Calculated properties

Crystal & Space group & System & Method & Remark & Carbon-13 contact hyperfine coupling [MHz] & Anisotropic ¹³C HFC A$_{aniso}$ (A∥ = A$_{iso}$ + 2A_aniso) [MHz] & Spin density integrated over the atom's Voronoi cell [electrons] \\
\hline
4H-silicon carbide & - & Ca$_{\mathrm{Si}}$, 4H polytype, charge +1, spin 3/2, on the quasi-cubic site of Si, about Cs symmetry, nucleus: C with 4 Si at 1.87 to 1.90 Å, 2.79 Å from the atom with the most spin, mean of 3 alike & PBEsol on HSE06 geometries & a state with opposed spins is lower; the ground state is unsure & 4.01 & 2.01 & 0.058 \\
C & Fd-3m & Ge on C's site next to Mg on C's site, charge +1, spin 1/2, about Cs symmetry, nucleus: C with 4 C at 1.52 to 1.55 Å, 2.31 Å from the atom with the most spin, mean of 2 alike & PBEsol on HSE06 geometries & - & 12.3 & 4.21 & 0.029 \\